Task: estimate the hybrid DFT (HSE06) result for triclinic RaV2(P2O7)2 (P-1, no. 2).
Answer: largest unsigned sphere-projected magnetic moment among vanadium sites 1.54 Bohr magnetons

Q: What does DFT (r2SCAN) give for Ba3In2 (I4/mmm)?
A: The net magnetic moment μ is 0.00 Bohr magnetons per atom.

Task: estimate the DFT (r2SCAN) result for orthorhombic BiCu2O2(AsO4) (Pnma, no. 62).
Answer: As–O nearest-neighbor distance 1.67 Å, Cu–O nearest-neighbor distance 1.91 Å and Bi–O nearest-neighbor distance 2.23 Å

Task: estimate the DFT (r2SCAN) result for orthorhombic ZnPd2AuO6 (Cmmm, no. 65).
Answer: volume 11.4 Å³/atom

Task: estimate the DFT (r2SCAN) result for tetragonal Sc2MnCo5B2 (P4/mbm, no. 127).
Answer: electric field gradient Vzz at Sc 3.01 ×10²¹ V/m², asymmetry parameter of the electric field gradient at Sc 0.83, absolute value of eQV_zz/h at the scandium nucleus 16.0 MHz, highest-frequency Sc NQR line 3.17 MHz, electric field gradient Vzz at Mn -0.70 ×10²¹ V/m² and asymmetry parameter of the electric field gradient at Mn 0.58

Task: estimate the r2SCAN+rVV10 result for monoclinic Pb2Np3S8 (C2/m, no. 12).
Answer: ΔEf -1.39 eV atom⁻¹

Task: estimate the DFT (r2SCAN) result for monoclinic dilithium hexafluorozirconate (P2_1/c, no. 14).
Answer: average Bader charge of Li 0.92 e, average Bader charge of Zr 2.89 e and average Bader charge of F -0.79 e

Q: What does DFT (r2SCAN) give for monoclinic Zr2Ta3Ga4 (P2_1/c, no. 14)?
A: The resistivity–mean free path product along the worst axis is 33.8 ×10⁻¹⁶ Ω m².